## Sr2Zn3Ge5 [P-4m2]
WC results
remark: doubtful: it includes the strain energy of another functional's geometry
heat of formation: -0.28 eV/atom

## Ba3In2O5Se [P4/mmm]
SevenNet-0 (machine-learned potential) results
lowest zone-center optical phonon frequency (negative if imaginary): 38.91 cm^-1

## C4H12Br4FeAs [F-43m], at 2 GPa
evGW0@r²SCAN results
computed bandgap: 5.35 eV

## cubic chromium metal (Cr) [#229]
DFT-r2SCAN results
density of states N(E) averaged over approximately E_F ± 0.2 eV: 0.620 states/eV per atom
⟨v_F⟩: 5.644 10⁵ m/s

## monoclinic intermetallic PdPt2Ni8 [#12]
DFT-r2SCAN results
cell volume per atom: 12.0 A^3/atom

## triclinic intermetallic FeRuGa [#1]
DFT-PBEsol results
cell volume per atom: 12.7 A^3/atom

## tetragonal Cs3MnO4 (cesium manganese oxide) [#121]
DFT-PBEsol results
net magnetic moment μ: 0.25 Bohr magnetons per atom

## K6ZnCdH10 [I-42m], -2% biaxial strain in the (001) plane
DFT-PBEsol results
average electron effective mass: 0.58 m₀